DFT results

| formula | space group | case | theory | result |
|---|---|---|---|---|
| 2H-WS2 | P63/mmc | Cl on S's site next to interstitial H, 2H polytype, at the measured lattice, charge -1, Cs symmetry, local vibrational mode: the highest of 5, mainly a stretch of W-H | r2SCAN meta-GGA | share of the mode's kinetic energy (on the defect's H) 0.99; angle of the motion from the c axis (for the defect's H) 74 degrees |
| C-type yttrium oxide | - | O interstitial complexed with an O interstitial, charge 0, C1 symmetry, local vibrational mode: the highest of 2, mainly a stretch of O-O | r2SCAN meta-GGA | share of the mode's kinetic energy (on an O 1.47 Å from the defect's O) 0.59; share of the mode's kinetic energy (on the defect's O with the shorter distance to its nearest O) 0.40; angle of the motion from a ⟨111⟩ direction (for the defect's O with the shorter distance to its nearest O) 8 degrees |